Calculated properties

We ran HSE06@PBE on ordered Ga0.75Al0.25P (Cm) (+1.5% (001) biaxial strain) and found that its computed energy gap is 2.0 eV. When Zn2HfSnO6 (R3) is calculated with DFT (PBE), the average volume per atom is 12 A^3/atom. We ran MACE-MPA-0 (machine-learned potential) on CaMnPBr (P4/mmm) (remark: not the ground state; without LO-TO splitting) and found that its maximum zone-center phonon frequency (no LO-TO splitting) is 297 cm-1. When AgCuIn4 (I422) (+1% uniaxial deformation along [001]) is calculated with PET-MAD-S 1.6 (machine-learned potential), the average volume per atom is 21 A^3/atom. We ran PET-OMAD-S (machine-learned potential) on CsKF2 (R-3m) (at 2 GPa) and found that its isotropic shear modulus μ (Hill approximation) is 15.66 GPa, its modulus of elasticity (Hill average) is 41.16 GPa, its elastic stiffness constant C11 is 56.17 GPa, its elastic stiffness constant C12 is 22.26 GPa, its elastic stiffness constant C13 is 30.89 GPa and its elastic stiffness constant C33 is 51.31 GPa. When GaAl2InO6 (R3) (+2.25% shear strain between [1-100] and [0001]) is calculated with DFT (PBEsol) (remark: doubtful: the differences between the cells may be largely numerical noise or rounding), the conduction-band effective mass is 0.29 mₑ. We ran DFT (PBEsol) on TiTaRuCo (Pmmm) (on the lattice of TiTaRuAl) and found that its magnetic moment is 0.4 μB/atom. We ran DFT (PBEsol) on Fe13Ni3 (P4/mmm) and found that its magnetic moment is 2.1 μB/atom. When HfSeTe (P-6m2) (-1% (0001) biaxial strain) is calculated with rev-vdW-DF2, the average volume per atom is 27 A^3/atom. We ran PET-OMat-S (machine-learned potential) on PbGeC2 (P-4m2) (+2% strain along the [110] axis, no transverse cell relaxation) (remark: without LO-TO splitting) and found that its maximum zone-center phonon frequency (no LO-TO splitting) is 598 cm-1. We ran DFT (PBE) on YAgO2 (P-6m2) (started as P3m1) and found that its computed energy gap is 0.0 eV. When rhombohedral Cr2S3 (R-3) is calculated with DFT (PBE), the largest local spin magnetic moment μ_spin is 2.451 μ_B. Experimentally, it has an ordered moment of 1.82 μB (β, for Cr, 4.2 K, Cr III site). When NiO (nickel(II) oxide) (P4/nmm) is calculated with rev-vdW-DF2, the density is 5.983 g cm⁻³, the mean nearest-neighbour (NN) spacing is 1.901 Å, the cell length a is 3.719 Å, the c-axis length is 2.998 Å and the Ni-site bond length averaged over the 4 nearest neighbours is 1.901 Å. When NiO (bunsenite, Fm-3m) is measured, the density is 6.809 g/cm³ (X-ray). When a free-standing 2D crystal of PtTe2 (platinum ditelluride) is calculated with WC, the ionisation energy is 4.8 eV. When Ga2AlAs3 (Imm2) (-1.6% (001) biaxial strain) is calculated with HSEsol, the computed minimum direct band gap is 1.746 eV. We ran DFT (PBE) on Al3PAs2 (P3m1) and found that its conduction-band effective mass is 0.33 mₑ. When VFeC (P3m1) (+1.6% uniaxial deformation along [0001]) is calculated with DFT (PBEsol), the average volume per atom is 10 A^3/atom. We ran DFT-LDA on CrMnSe2 (Imm2) and found that its computed energy gap is 0.0 eV. When ordered Hf0.5Zr0.5N (P-6m2) is calculated with LDA+SOC, the computed energy gap is 0.0 eV. When La2CoCuSb4 (P-4m2) is calculated with DFT (PBEsol), the average DOS within approximately ±0.2 eV of the Fermi level is 0.692 states/eV per atom and the DOS spin polarization near EF is -30.69 %. When PbF2 (Fm-3m) (+1.5% biaxial strain in the (111) plane) is calculated with GW (G0W0@PBE), the computed minimum direct band gap is 6.545 eV. Measurements on unstrained PbF2 (CaF2 type, Fm-3m) find a band gap of 5.0 eV (approximate). When MgTiO3 (magnesium metatitanate) (P4mm) is calculated with SCAN (remark: doubtful), the conduction-band effective mass is 1.03 mₑ. When CdZn2S3 (P3m1) (+1.6% (0001) biaxial strain) is calculated with PET-OMat-S (machine-learned potential), the average volume per atom is 23 A^3/atom. We ran DFT (PBE) on Si6C5Ge (Cm) (-1.2% (001) biaxial strain) and found that its average volume per atom is 12 A^3/atom.